DFT results

compound; symmetry; method; average nearest-neighbor distance around Pb (CN = 4) [Å]
C5GePb2Si4; Pm, monoclinic; GGA-PBE; 2.351
Ge6PbSi4Sn; C222, orthorhombic; GGA-PBE; 2.691